Computed values

We ran DFT (PBEsol) on zinc-blende BP (space group F-43m) and found that its theoretical bandgap is 1.1 eV. Measurements on BP (F-43m) find a band gap of 2.0 eV (298 K).
When the (11-20) surface plane of hexagonal cadmium telluride (13.8 Å film) is calculated with PBE+D3(BJ) (remark: doubtful: it includes the strain energy of another functional's geometry), the surface energy σ is 0.3 J m⁻².